| Compound | Case | Functional | Remark | Result |
|---|---|---|---|---|
| surface reaction MoF6* → MoF5* + F* on silicon-terminated tetragonal MoSi2(112) precovered with 6.5 CH3/nm² | 1.24 nm² cell | r²SCAN+rVV10//rev-vdW-DF2 | the same calculation in rev-vdW-DF2 missed its lab check on clean surfaces' barriers; the layer has a lower arrangement that the search missed; the saddle has no imaginary mode on a rigid slab; the surface itself rearranges; the layer rearranges into a higher form than its reference, and a lower one may exist; may include a further rebuilding of the surface; any barrier to entering the layer is left out; the saddle is mainly another motion than the bond's breaking | energy of the transition state relative to the gas-phase reactant -0.92 eV |
| fluorinated bixbyite In2O3(111), with 3.4 F per nm² | ligand transfer F* + AlCl(CH3)2 → CH3* + AlFCl(CH3), which hands CH3 to a top In atom (originally bonded to 3 O and 3 F; already with 2 CH3 in place of as many F; already 2.7 Å from its original site), 1.78 nm² cell | rev-vdW-DF2//r²SCAN+rVV10 | not checked against measurements; the reagent may bind far more strongly at the surface's O | adsorption energy before reaction (negative if bound) -2.16 eV |